Simulation summary

Within ωB97M-V//r²SCAN+rVV10, (cyclopentadienyl)tris(dimethylamido)hafnium adsorbed on a full inhibitor layer of butanethiol (bound by BuSH + OH* → C4H9S* + H2O; 3.3 per nm²), less one molecule per cell, on OH-terminated amorphous HfO2 (6.7 OH nm⁻²) (cell footprint 1.19 nm²) (remark: not checked against measurements; one patch of a glass that a learned potential made) is found to have a molecular ΔE_ads (negative for binding) of -0.90 eV.
Within harmonic transition-state theory on r²SCAN+rVV10//rev-vdW-DF2, the reaction cyclo[CCCHCHCH]* → CCHCHCHC* on Mo/Si-terminated tetragonal MoSi2(110) (remark: the same calculation in rev-vdW-DF2 missed its lab check on barriers; a much lower path may exist) is found to have a log10 of the forward rate constant in s⁻¹ at 200 °C of -7.3, a log10 of the forward rate constant in s⁻¹ at 300 °C of -3.4, a log10 of the forward rate constant in s⁻¹ at 400 °C of -0.7 and a common logarithm of the rate constant of the back reaction in s⁻¹ at 300 °C of -0.8.
F_i in fluorite CaF2 (charge -1, atom: F with 8 F at 2.50 to 2.51 Å and 6 Ca at 2.59 Å, part of the defect) was studied in HSE06 ΔSCF on r²SCAN geometries (remark: such values missed their lab check, which had only other elements), where its ΔBE(F 1s) vs. defect-free bulk equals -2.29 eV.
Sb_In in InP (q = +2, defect density 1×10²⁰ cm⁻³, without phonon-carrier scattering) was studied in HSE06 (partly with r²SCAN force constants) + T-matrix and Boltzmann transport (remark: the same calculation in r2SCAN missed its lab check on dopants that give free carriers), where its lattice thermal conductivity κL at 300 K in the mass-only approximation for defect scattering equals 70.6 W/mK.
Sr5Ti4O13 (Ruddlesden-Popper) ((001) film at +3% biaxial strain, space group Cmc21, the ideal Ruddlesden-Popper cell's axes a ≤ b, single domain at 0 K and fixed strain) was studied in r²SCAN+rVV10 with PBEsol's Born charges and ε∞ (remark: this method missed its lab check; the cell is polar, so this may be a frozen ferroelectric's response), where its lowest principal static dielectric constant equals 29.9, its intermediate principal value of the static permittivity tensor equals 37.3 and its ε_static (largest eigenvalue) equals 65.2.
Ni on Si's site in Si2N2O in Cmc21 (in its lowest form at each charge) was studied in r2SCAN meta-GGA (remark: the supercell may bias an open shell's anisotropy; not checked against measurements), where its strain derivative of the defect formation energy, dE_f/dε, for biaxial tension in the (001) plane, q = -1, EF at the VBM equals -149 meV/% and its slope of defect formation energy vs. tensile strain, uniaxial stress along [100], charge -1, Fermi level at the valence band edge equals -85 meV/%.
Within HSE06-D3(BJ)//r²SCAN+rVV10, the reaction [C4H10O3P]H* + Ru(EtCp)2 → [C4H10O3P]Ru(EtCp)* + EtCpH (Ru(EtCp)2 = bis(ethylcyclopentadienyl)ruthenium) at a full inhibitor layer of butylphosphonic acid (bound by BuPO3H2 + OH* → PC4H10O3* + H2O; 4.5 per nm²), less one molecule per cell, on hydroxylated m-ZrO2(-111) surface (4.5 bridging OH/nm²) (cell footprint 1.33 nm²) (remark: not checked against measurements; from a constrained structure, not a true saddle; the reference layer relaxed to a lower form) is found to have a transition-state energy relative to the separated reactants of 2.27 eV and a reaction barrier from the adsorbed state of 3.24 eV.
The reaction GeCl2(g) → GeCl2* (addition to dangling bonds; the Ge atom bridges the two sites) at two bonded surface atoms (bare Si and bare Si) on otherwise H-covered Si(110) (1.25 nm² cell) was studied in r²SCAN+rVV10, where its TS bond distance Ge-Si, shorter of the two bonds formed in the reaction equals 2.56 Å, its distance between Ge and Si at the transition state, the longer of two bonds the reaction forms equals 3.31 Å and its lower bound on ν_imag at the transition state equals 71 cm⁻¹.
An O atom (bonded to 1 In, 1 Ga and 1 Zn; to 2 In and 1 Zn without the defect; 1.87 Å from the defect) at interstitial H (charge -1; as a hydroxyl; nearest metals Zn at 2.3 Å, Zn at 2.6 Å, Zn at 2.6 Å, In at 2.7 Å and Zn at 2.9 Å) in amorphous phase of InGaZnO4 (3 K/ps quench) was studied in r2SCAN meta-GGA (remark: such values missed their lab check; a learned potential made the glass; metals trap two of the electrons, and in HSE06 such forms are almost never as stable as charge +1; includes a lasting rearrangement of the glass), where its ¹⁷O quadrupole coupling constant (C_Q) equals 2.69 MHz and its ηQ equals 0.89.
the aqueous cleavage of the Si-O bond of Si(OH)3-OPO(OH)2 (a cluster model of phosphosilicate glass) by F⁻ (plus 3 explicit H2O, etchant conc. 1 M, proceeding associatively) was studied in ωB97M-V/SMD//B3LYP-D4 (remark: this method missed its lab check), where its electronic energy of the pre-reaction complex with respect to the separated reactants equals -108.5 kJ/mol, its ΔE_elec of TS1 (Si–F formation, H transfer) vs. separated reactants equals -83.9 kJ/mol, its electronic energy of the intermediate adduct with respect to the isolated reactants equals -124.2 kJ/mol, its electronic energy ΔE of the second TS (rupture of the Si–O bond) measured from the separated reactants equals -111.8 kJ/mol and its product complex (PC) electronic energy relative to infinitely separated reactants equals -128.1 kJ/mol.
gaseous AsO2Br⁺ (doublet, cation of: bromodioxoarsenic) was studied in ωB97X-D3(BJ), where its maximum Hirshfeld spin population on a single O atom equals 0.91 and its Hirshfeld atomic spin population of bromine equals 0.04.
Within HSE06 hybrid DFT, an N atom (bonded to 3 Si at 1.73 to 1.76 Å; 3.7 Å from the defect's centre; 0.3 Å into the amorphous SiO2 from the interface) at a regular Si-Si bond with added 2 F (charge 0; 1.3 Å into the Si from the interface) in a stack of nitrided SiO2 on Si(001) (remark: one small model of the interface) is found to have an IAO partial charge on N in the ground state of -1.12 e.
Within transition-state theory on optB88-vdW//r²SCAN+rVV10, the reaction CoCp2 → Co(C5H5)* + C5H5* (CoCp2 = bis(cyclopentadienyl)cobalt) at a full inhibitor layer of butanethiol (bound by BuSH → C4H9S* + ½ H2; 6.1 per nm²) on bare Cu(111) (1.48 nm² cell, gas at 10 Pa) (remark: not checked against measurements; a surface atom is drawn up, over an unknown barrier; from a constrained structure, not a true saddle; with estimated vibrations) is found to have an Arrhenius activation energy of the reaction from the adsorbed state at 250 °C of 3.00 eV, a log10 of the rate constant from the adsorbed state in s⁻¹ at 250 °C of -16.2 and a base-10 logarithm of the reactive sticking coefficient, 250 °C of -29.0.
Within RPBE//rev-vdW-DF2, the surface reaction CH3CHC(C)O* + O* ⟶ CH2CHC(C)O* + OH* on the Mo(321) slab is found to have an Ea relative to separately adsorbed reactants of 1.24 eV.
Within r2SCAN meta-GGA, cubic GaAs in F-43m (uniaxial tension along [100] superimposed on a constant hydrostatic pressure of 8 GPa, other stress components relaxed, stress and strain relative to the hydrostatic state) is found to have a transverse strain along [010] at 1% tensile strain of -0.4 %, a transverse strain along [010] at 2.5% tensile strain of -0.9 %, a transverse strain along [010] at 5% tensile strain of -1.7 %, a transverse strain along [010] at 7.5% tensile strain of -2.4 %, a transverse strain along [010] at 10% tensile strain of -3.1 % and a transverse strain along [010] at 12.5% tensile strain of -3.7 %.
epitaxial Re strained to the in-plane lattice of Ti(0001) (1 monolayer) was studied in r²SCAN+rVV10 (remark: the slab's magnetism may be an artefact), where its surface work function equals 4.79 eV, its shortest distance between the first layer and substrate Ti atoms equals 2.42 Å, its magnitude of the Hirshfeld spin moment per top-layer atom equals 0.00 μ_B and its top-layer εd relative to EF equals -0.29 eV.
Si_i in 4H-SiC (net spin moment: 1 μB for charge +1, 0 μB for charge 0) was studied in HSE06 hybrid DFT (remark: a lower state was found; one charge is never the lowest (negative U); from an extrapolated curve; such barriers missed their lab check, and real ones can be far lower), where its ΔEb for hole capture, q = 0 (classical, from potential energy curves along the configuration coordinate) equals 1.39 eV.
the decomposition of surface-bound CHCH2CHC to surface-bound CCH2CHC and hydrogen adatom on Rh(211) was studied in harmonic transition-state theory on optB88-vdW//rev-vdW-DF2 (remark: the same calculation in rev-vdW-DF2 missed its lab check on barriers), where its log10 of the forward rate constant in s⁻¹ at 200 °C equals 8.0, its log10 of the forward rate constant in s⁻¹ at 300 °C equals 9.0, its log10 of the forward rate constant in s⁻¹ at 400 °C equals 9.6 and its base-10 logarithm of the per-site reverse rate constant in s⁻¹ at 300 °C and unit coverages equals 5.4.
a free pair of neutral sodium and phosphorus atoms (lowest-energy state found, zero impact parameter, as a function of c.m. collision energy) was studied in scalar-relativistic CCSD(T) (remark: not checked against measurements), where its distance of closest approach at 1 eV equals 1.952 Å, its distance of closest approach at 3 eV equals 1.759 Å, its distance of closest approach at 10 eV equals 1.409 Å, its distance of closest approach at 30 eV equals 1.076 Å, its distance of closest approach at 100 eV equals 0.793 Å and its distance of closest approach at 300 eV equals 0.586 Å.
An Al atom (bonded to 3 N) of gaseous tris(diethylamido)aluminium (Al(NEt2)3) (molecule in isolation) was studied in r²SCAN ΔSCF on r²SCAN+rVV10 geometries (remark: its lab check passed, but lacked some of these elements; its calibration, in a metal, may not carry over), where its binding energy Eb of the aluminum 2p3/2 level with respect to the vacuum level on a scale anchored to one measured peak equals 78.49 eV.
Within r²SCAN+rVV10, one CH4 molecule on free-standing pristine graphene (at the physisorption minimum) is found to have a magnetic moment from the integrated net spin density of 0.00 μ_B.
Within r²SCAN+rVV10, the reaction BCl3 → BCl2* + Cl* (dissociative adsorption) on uncovered Ru(0001) surface (cell cross-section 1.01 nm² parallel to the surface) (remark: not checked against measurements) is found to have a pre-reaction adsorption energy, negative when bound of -1.97 eV and a reaction energy with the separated reactants as the zero of energy, to the product of -2.92 eV.
Within RPBE//rev-vdW-DF2, the reaction Ir(chd)* → Ir(cyclo[CH2CHCHCHCHCH])* + H* on Ir(211) (chd: 1,3-cyclohexadiene) (remark: the barrier may be far too high, as the path may not begin at the reactant's lowest pose) is found to have an activation barrier relative to the adsorbed reactant of 0.71 eV.
Within r²SCAN+rVV10, a full inhibitor layer of butanethiol (bound by BuSH → C4H9S* + H*) on clean C54-TiSi2(001) (1.57 nm² supercell, coverage of 5.1 molecules/nm²) (remark: this method missed its lab check on layers' densities and losses; the slab has a lower form) is found to have a mean per-molecule reaction energy (ΔE) of -1.88 eV and a ΔE_rxn for re-adsorbing the most weakly bound molecule of -1.42 eV.
Within ωB97M-V//ωB97X-D3(BJ), the gas-phase dissociation Mo(EtCp)(CO)2(NO)⁻ → Mo(CO)2(NO)⁻ + EtCp (remark: not checked against measurements) is found to have a dissociation energy D_0 of 4.38 eV.
An O atom (bonded to 2 In, 1 Ga and 1 Zn; 3.53 Å from the defect) at an O vacancy (charge 0; the missing O was bonded to 1 In, 1 Ga and 1 Zn; nearest metals Zn at 1.7 Å, In at 1.8 Å, Ga at 2.4 Å, Zn at 2.9 Å and In at 3.2 Å) in amorphous In-Ga-Zn-O (In:Ga:Zn = 2:1:2) was studied in LAK on r²SCAN geometries (remark: such values missed their lab check; a learned potential made the glass), where its ¹⁷O quadrupole coupling constant (C_Q) equals -0.82 MHz.
an isolated pair of neutral S and Zn atoms (lowest electronic state found, relative to the separate atoms) was studied in scalar-relativistic PBE0 (remark: not checked against measurements), where its E_int at R = 1.8 Å equals -0.711 eV and its E_int at R = 2 Å equals -1.422 eV.
Copper diffusing interstitially in tetragonal Nb4N3 in I4/mmm was studied in r2SCAN meta-GGA, where its QB(Cu, TS) from Bader charge analysis equals -0.79 e, its Cu magnetic moment at the saddle point equals 0.0 μ_B, its saddle-point relaxation volume equals 14.9 Å³, its shortest Cu-Nb interatomic distance at the saddle point equals 2.17 Å and its shortest Cu-N interatomic distance at the saddle point equals 2.72 Å.
a free pair of neutral cobalt and technetium atoms (lowest-energy state found, zero impact parameter, as a function of c.m. collision energy) was studied in scalar-relativistic MP2 (remark: not checked against measurements), where its distance of closest approach at 100 eV equals 1.001 Å, its distance of closest approach at 300 eV equals 0.799 Å, its distance of closest approach at 1000 eV equals 0.600 Å and its distance of closest approach at 3000 eV equals 0.4228 Å.
The reaction Hf(NMe2)4 → C8H23HfN4* + H* (by C-H scission; Hf(NMe2)4 = tetrakis(dimethylamido)hafnium) on bare WC(0001), ending in W (0.88 nm² supercell, gas pressure 10 Pa) was studied in transition-state theory on rev-vdW-DF2//r²SCAN+rVV10 (remark: this method missed its lab check on sticking probabilities; crowded by its periodic images), where its Arrhenius activation energy of the reaction from the adsorbed state at 250 °C equals 0.46 eV, its log10 of the rate constant from the adsorbed state in s⁻¹ at 250 °C equals 8.9, its log10 of the rate constant of the reverse reaction in s⁻¹ at 250 °C equals -5.0 and its base-10 logarithm of the reactive sticking coefficient, 250 °C equals 0.0.
cubic CoSi2 in Fm-3m (fluorite-type structure, under a constant hydrostatic pressure of 4 GPa, in shear on (001) along [110], other stresses relaxed, stress and strain counted from the hydrostatic state) was studied in r2SCAN meta-GGA (remark: the structure may change to another form before the highest stress; past the first instability in r2SCAN), where its separation of the neighboring silicon atoms pulled apart most when sheared to 28% strain equals 2.991 Å, its separation of the neighboring silicon atoms pulled apart most when sheared to 31.5% strain equals 3.012 Å, its separation of the neighboring silicon atoms pulled apart most when sheared to 35% strain equals 3.030 Å, its separation of the neighboring silicon atoms pulled apart most when sheared to 38.5% strain equals 3.044 Å and its separation of the neighboring silicon atoms pulled apart most when sheared to 42% strain equals 3.056 Å.
Within r2SCAN meta-GGA, an In atom (bonded to 5 O; 3.84 Å from the defect) at an O vacancy holding two H (charge +2; as one H on metal and a hydroxyl; the missing O was bonded to 1 In, 2 Ga and 1 Zn; nearest metals Ga at 1.7 Å, Ga at 2.2 Å, In at 2.4 Å, Zn at 2.5 Å and Zn at 3.6 Å) in amorphous In-Ga-Zn-O (In:Ga:Zn = 1:2:1) (remark: not checked against measurements; a learned potential made the glass; without the cell's charged background, about 0.2 eV higher per unit of positive charge; with the core hole its sign may differ) is found to have an In 1s XPS binding energy shift (initial-state approximation) referenced to the mean of all In sites in the defect-free film of 0.10 eV and a change in the atom's initial-state In 1s binding energy on introducing the defect of -0.18 eV.